Calculated properties

Q: What does DFT (r2SCAN) give for C14 Laves phase TaFe2?
A: The R at λ = 450 nm is 58 %, the R at λ = 550 nm is 62 %, the R at λ = 633 nm is 59 % and the R at λ = 650 nm is 59 %.

Q: What does DFT (r2SCAN) give for Sc2MgAg3 (#123)?
A: The R at λ = 450 nm is 46 %, the R at λ = 550 nm is 52 %, the R at λ = 633 nm is 54 % and the R at λ = 650 nm is 55 %.

Task: estimate the r2SCAN+rVV10 result for Tl2Po5 (#12).
Answer: R at λ = 450 nm 54 %, R at λ = 550 nm 53 %, R at λ = 633 nm 59 % and R at λ = 650 nm 59 %

Q: What does DFT (r2SCAN) give for Ni2AuSe4 (P-1)?
A: The R at λ = 450 nm is 32 %, the R at λ = 550 nm is 42 %, the R at λ = 633 nm is 47 % and the R at λ = 650 nm is 47 %.

Task: estimate the DFT (r2SCAN) result for ScTiNi4Ga2 (#187).
Answer: R at λ = 450 nm 55 %, R at λ = 550 nm 54 %, R at λ = 633 nm 51 % and R at λ = 650 nm 50 %

Q: What does DFT (r2SCAN) give for Hf2ZrSi (#63)?
A: The R at λ = 450 nm is 49 %, the R at λ = 550 nm is 51 %, the R at λ = 633 nm is 57 % and the R at λ = 650 nm is 58 %.

Task: estimate the DFT (r2SCAN) result for Ga3Bi (#99).
Answer: R at λ = 450 nm 77 %, R at λ = 550 nm 79 %, R at λ = 633 nm 74 % and R at λ = 650 nm 73 %

Q: What does DFT (r2SCAN) give for WAl5 (#182)?
A: The R at λ = 450 nm is 55 %, the R at λ = 550 nm is 56 %, the R at λ = 633 nm is 54 % and the R at λ = 650 nm is 54 %.

Q: What does DFT (r2SCAN) give for Zr4In (#74)?
A: The R at λ = 450 nm is 53 %, the R at λ = 550 nm is 54 %, the R at λ = 633 nm is 58 % and the R at λ = 650 nm is 57 %.

Q: What does DFT (r2SCAN) give for Rh5Ir6Zn (#71)?
A: The R at λ = 450 nm is 75 %, the R at λ = 550 nm is 78 %, the R at λ = 633 nm is 79 % and the R at λ = 650 nm is 79 %.

Q: What does DFT (r2SCAN) give for Ca3Zr2NbN6 (#12)?
A: The R at λ = 450 nm is 34 %, the R at λ = 550 nm is 24 %, the R at λ = 633 nm is 18 % and the R at λ = 650 nm is 17 %.

Task: estimate the DFT (r2SCAN) result for ScPd14Ga (#123).
Answer: R at λ = 450 nm 59 %, R at λ = 550 nm 60 %, R at λ = 633 nm 65 % and R at λ = 650 nm 66 %

Task: estimate the r2SCAN+rVV10 result for 2H-NbTe2 (P63/mmc).
Answer: R at λ = 450 nm 35 %, R at λ = 550 nm 41 %, R at λ = 633 nm 39 % and R at λ = 650 nm 37 %

Task: estimate the DFT (r2SCAN) result for CaPt2Zn2 (#139).
Answer: R at λ = 450 nm 59 %, R at λ = 550 nm 63 %, R at λ = 633 nm 64 % and R at λ = 650 nm 64 %

Q: What does DFT (r2SCAN) give for YCuGa2 (#63)?
A: The R at λ = 450 nm is 44 %, the R at λ = 550 nm is 46 %, the R at λ = 633 nm is 48 % and the R at λ = 650 nm is 50 %.

Q: What does DFT (r2SCAN) give for HfRuGe (#189)?
A: The R at λ = 450 nm is 49 %, the R at λ = 550 nm is 50 %, the R at λ = 633 nm is 49 % and the R at λ = 650 nm is 48 %.

Task: estimate the DFT (r2SCAN) result for Ca2Cu3AgGe4 (#115).
Answer: R at λ = 450 nm 32 %, R at λ = 550 nm 60 %, R at λ = 633 nm 72 % and R at λ = 650 nm 73 %

Task: estimate the DFT (r2SCAN) result for GaAl11 (#191).
Answer: R at λ = 450 nm 94 %, R at λ = 550 nm 94 %, R at λ = 633 nm 94 % and R at λ = 650 nm 94 %

Q: What does DFT (r2SCAN) give for Ag2Au6Ga (#71)?
A: The R at λ = 450 nm is 58 %, the R at λ = 550 nm is 70 %, the R at λ = 633 nm is 74 % and the R at λ = 650 nm is 75 %.

Task: estimate the DFT (r2SCAN) result for La2PtAl6Ge4 (R-3m).
Answer: R at λ = 450 nm 45 %, R at λ = 550 nm 46 %, R at λ = 633 nm 52 % and R at λ = 650 nm 52 %

Task: estimate the DFT (r2SCAN) result for CaY3Se4 (I4/mmm).
Answer: R at λ = 450 nm 6 %, R at λ = 550 nm 35 %, R at λ = 633 nm 69 % and R at λ = 650 nm 72 %

Q: What does DFT (r2SCAN) give for Zr3Ag2Ga4 (#12)?
A: The R at λ = 450 nm is 45 %, the R at λ = 550 nm is 48 %, the R at λ = 633 nm is 51 % and the R at λ = 650 nm is 52 %.

Task: estimate the DFT (r2SCAN) result for Sc4SnGe2 (I-42d).
Answer: R at λ = 450 nm 46 %, R at λ = 550 nm 48 %, R at λ = 633 nm 50 % and R at λ = 650 nm 49 %

Task: estimate the r2SCAN+rVV10 result for Y8NTe3S3 (#166).
Answer: R at λ = 450 nm 32 %, R at λ = 550 nm 42 %, R at λ = 633 nm 47 % and R at λ = 650 nm 48 %

Task: estimate the DFT (r2SCAN) result for CaCuGa (#44).
Answer: R at λ = 450 nm 56 %, R at λ = 550 nm 60 %, R at λ = 633 nm 62 % and R at λ = 650 nm 63 %

Q: What does DFT (r2SCAN) give for MgPt2Zn2 (#12)?
A: The R at λ = 450 nm is 48 %, the R at λ = 550 nm is 54 %, the R at λ = 633 nm is 63 % and the R at λ = 650 nm is 65 %.

Q: What does DFT (r2SCAN) give for La5Cu4GaAl15 (#107)?
A: The R at λ = 450 nm is 57 %, the R at λ = 550 nm is 58 %, the R at λ = 633 nm is 60 % and the R at λ = 650 nm is 60 %.

Q: What does DFT (r2SCAN) give for Cr2NiRh2 (#12)?
A: The R at λ = 450 nm is 67 %, the R at λ = 550 nm is 70 %, the R at λ = 633 nm is 70 % and the R at λ = 650 nm is 71 %.

Q: What does DFT (r2SCAN) give for Y2NiRhB2N2 (#115)?
A: The R at λ = 450 nm is 34 %, the R at λ = 550 nm is 34 %, the R at λ = 633 nm is 42 % and the R at λ = 650 nm is 42 %.

Q: What does DFT (r2SCAN) give for Mg2RhPd (#123)?
A: The R at λ = 450 nm is 54 %, the R at λ = 550 nm is 63 %, the R at λ = 633 nm is 66 % and the R at λ = 650 nm is 66 %.

Q: What does DFT (r2SCAN) give for Sr2AgAl7 (#99)?
A: The R at λ = 450 nm is 61 %, the R at λ = 550 nm is 59 %, the R at λ = 633 nm is 61 % and the R at λ = 650 nm is 61 %.

Task: estimate the DFT (r2SCAN) result for Cu4AuSi (#74).
Answer: R at λ = 450 nm 60 %, R at λ = 550 nm 68 %, R at λ = 633 nm 76 % and R at λ = 650 nm 77 %